Computed values

SiH3F adsorbed on Si-terminated hexagonal MoSi2(10-11) | rev-vdW-DF2 | ΔE_ZPE,ads: 0.02 eV | net Bader charge of the adsorbate: -0.03 e | adsorption-induced work function change at a coverage of one adsorbate per 1.07 nm²: 0.34 eV | highest harmonic vibrational frequency of the adsorbate: 2187 1/cm
MoOBr4 on Mo/N-terminated β-Mo2N(001) | rev-vdW-DF2 | ΔE_ZPE,ads: 0.02 eV | net Bader charge of the adsorbate: -1.38 e | adsorption-induced work function change at a coverage of one adsorbate per 1.08 nm²: 1.29 eV | highest harmonic vibrational frequency of the adsorbate: 663 1/cm
HMe-amd adsorbed on Cu(111), HMe-amd: N,N'-dimethylacetamidine | rev-vdW-DF2 | ΔE_ZPE,ads: 0.03 eV | net Bader charge of the adsorbate: 0.05 e | adsorption-induced work function change at a coverage of one adsorbate per 0.9 nm²: -1.62 eV | highest harmonic vibrational frequency of the adsorbate: 3169 1/cm
BH2N(CH3)2 on the (111) surface of molybdenum | rev-vdW-DF2 | ΔE_ZPE,ads: -0.05 eV | net Bader charge of the adsorbate: -0.75 e | adsorption-induced work function change at a coverage of one adsorbate per 1.2 nm²: -0.46 eV | highest harmonic vibrational frequency of the adsorbate: 2982 1/cm
N2 adsorbate on Al-terminated γ-TiAl (110) | rev-vdW-DF2 | ΔE_ZPE,ads: 0.05 eV | net Bader charge of the adsorbate: -2.27 e | adsorption-induced work function change at a coverage of one adsorbate per 1.37 nm²: -0.07 eV | highest harmonic vibrational frequency of the adsorbate: 1107 1/cm
SiF3CH3 adsorbed on RhSi(011) (MnP type, b < a < c setting) with Si termination | rev-vdW-DF2 | ΔE_ZPE,ads: 0.01 eV | net Bader charge of the adsorbate: -0.06 e | adsorption-induced work function change at a coverage of one adsorbate per 1.58 nm²: 0.02 eV | highest harmonic vibrational frequency of the adsorbate: 3034 1/cm
Ti(C6H6)2 on Si-terminated C54-TiSi2(111) | rev-vdW-DF2 | ΔE_ZPE,ads: 0.07 eV | net Bader charge of the adsorbate: 0.40 e | adsorption-induced work function change at a coverage of one adsorbate per 1.82 nm²: -1.05 eV | highest harmonic vibrational frequency of the adsorbate: 3131 1/cm
NiF2 on Ni/Si-terminated NiSi(111) | rev-vdW-DF2 (remark: some starts fell apart, so it may be short-lived) | ΔE_ZPE,ads: 0.03 eV | net Bader charge of the adsorbate: -1.75 e | adsorption-induced work function change at a coverage of one adsorbate per 1.16 nm²: 0.15 eV | highest harmonic vibrational frequency of the adsorbate: 527 1/cm